First-principles data

Calculations on a (111) slab of L12 Pd3Ag (d_slab = 4.5 Å) with r²SCAN+SOC yield a WF of 5.04 eV. With r2SCAN, we obtain for Mg replacing Li in tetragonal lithium nickel phosphide LiNi2P2 in I4/mmm, #139 (1 out of 5) a density of states N(E) averaged over approximately EF ± 0.4 eV of 0.484 states/eV per atom. With MS-B86bl, we obtain for rhombohedral V8Ga4B3C in R3m, #160 (remark: doubtful: it includes the strain energy of another functional's geometry) a formation energy from the elements of -0.42 eV/atom. With HSEsol, we obtain for an isolated sheet of rhombohedral sodium zirconium chloride Na2ZrCl6 in R-3, #148 (3L) an E_vac − E_CBM of 4.00 eV. Calculations on Ag4SbAs3Se4 in Pm with PBEsol yield a formation energy from the elements of -0.02 eV/atom. With PBEsol, we obtain for MnFe3Sn2F12 in C2 a magnetic moment per atom of 0.94 μ_B/atom. With rVV10, we obtain for neutral C at an interstitial site in tetragonal calcium scandium selenide CaScSe2 in P4/nmm, #129 (supercell of 32 atoms) a density of states N(E) averaged over approximately EF ± 0.4 eV of 0.333 states/eV per atom. With PBEsol, we obtain for Ti3V2C5 in C2/m a softest optical mode frequency at q = 0 (negative if unstable) of 252.4 cm-1. With r2SCAN, we obtain for Si replacing Sb (4-fold site) in tetragonal La2Ni4GeSb3 in P-4m2, #115 (1 out of 12) a unit cell dimension a of 4.376 Å, a lattice constant c of 9.987 Å, a mean dopant-site bond length (CN = 4) of 2.329 Å and a ΔV/V (per-atom volumes) of -1.454 %. Calculations on Nb replacing Ta in tetragonal TaAu4 intermetallic in I4/mmm, #139 (1 out of 5) with r2SCAN yield a unit cell dimension a of 2.927 Å, a lattice constant c of 20.41 Å, a mean dopant-site bond length (CN = 12) of 2.883 Å and a ΔV/V (per-atom volumes) of 0.039 %. With r2SCAN, we obtain for a (110) slab of cubic rubidium chromium hydride Rb3CrH6 in Fm-3m, #225 (d_slab = 9.3 Å) a magnetic moment per atom of 0.30 μ_B/atom. With HSE06, we obtain for a (010) slab of orthorhombic Ca6AgGa5 intermetallic in Cmmm, #65 (d_slab = 23.0 Å) a density of states N(E) averaged over approximately EF ± 0.2 eV of 0.481 states/eV per atom. With BLYP, we obtain for tetragonal HfIrCoAl intermetallic in I-4m2, #119 a magnetic moment per atom of 0.25 μ_B/atom. Calculations on Re replacing Pd in L12 PdCu3 in Pm-3m, #221 (1 out of 8) with SevenNet-0 (machine-learned potential) yield a substitution energy of 1.87 eV. With r2SCAN, we obtain for Cd replacing Nb in wolframite-type ScNbO4 (1 out of 4) a M_tot per cell of 3 μB and a maximum spin magnetic moment on a single atom of 0.758 μB. With HSE06, we obtain for a (110) slab of orthorhombic HgZnSeTe in Pmn21, #31 (d_slab = 7.7 Å) a calculated direct gap Eg,dir of 2.083 eV. With MACE-MPA-0 (machine-learned potential), we obtain for SnSi7GeC in Cm a formation energy from the elements of 0.20 eV/atom. Calculations on a (110) slab of tetragonal Cr2Rh3Zn intermetallic in P4/mmm, #123 (d_slab = 8.5 Å) with r2SCAN (remark: doubtful) yield a WF of 4.51 eV. Calculations on ScHf2Si2 in P4/mbm with r2SCAN yield a unit cell dimension a of 7.021 Å and a lattice constant c of 3.697 Å. With HSE06, we obtain for tetragonal magnesium cobalt germanide MgCoGe in P4/nmm, #129 (remark: doubtful: it includes the strain energy of another functional's geometry) a formation energy from the elements of -0.13 eV/atom. Calculations on a (11-20) slab of rhombohedral barium lead fluoride BaPbF6 in R-3, #148 (d_slab = 11.1 Å) with PBEsol+D3(BJ) (remark: doubtful: it includes the strain energy of another functional's geometry) yield a surface energy of 0.44 J/m2. With r2SCAN, we obtain for the (010) surface of Pb2FeBiO6 in C2/m (8.5 Å film) (remark: not the ground state) a surface energy of 0.65 J/m2. Calculations on orthorhombic Ti17Sn intermetallic in Pmmm, #47 (mid pair) with HSE06 (remark: doubtful: it includes the strain energy of another functional's geometry) yield a binding energy Eb of the defect pair (negative for attraction) of 0.016 eV. With HISS, we obtain for a (110) slab of cubic MgRuNiGa intermetallic in F-43m, #216 (d_slab = 8.4 Å) (remark: doubtful: it includes the strain energy of another functional's geometry) a surface energy of 1.91 J/m2.